First-principles data

Mg3CdTe4 (P-43m), Ru on Cd's site, an ordered alloy; r²SCAN+rVV10; distance from the Ru atom to its nearest neighbour, Te (charge +1): 2.60 Å; displacement of the Ru atom from the lattice site (charge +1): 0.13 Å; distance from the Ru atom to its nearest neighbour, Te (charge 0): 2.73 Å; displacement of the Ru atom from the lattice site (charge 0): 0.01 Å; distance from the Ru atom to its nearest neighbour, Te (charge -1): 2.72 Å; displacement of the Ru atom from the lattice site (charge -1): 0.01 Å